First-principles data

Task: estimate the PBEsol result for Pt5NiGe3Si (Amm2) (-3% uniaxial strain parallel to [100]).
Answer: density of states N(E) averaged over approximately E_F ± 0.2 eV 0.428 states/eV per atom, strain energy 9.342 meV atom⁻¹ and tension-positive uniaxial stress -6.394 GPa

Q: What does PBE give for GeSnC (P3m1)?
A: The density of states N(E) averaged over approximately E_F ± 0.2 eV is 0.396 states/eV per atom.